{"formula": "low-density a-InGaZnO₄ (ρ = 5.24 g/cm³)", "case": "O atom (bonded to 1 In, 1 Ga and 1 Zn at 1.84 to 2.02 Å), defect-free, quenched sample 8", "xc": "HSE06 on r2SCAN geometries", "remark": "such values missed their lab check; a learned potential made the glass", "¹⁷O QCC (C_Q) [MHz]": 5.47}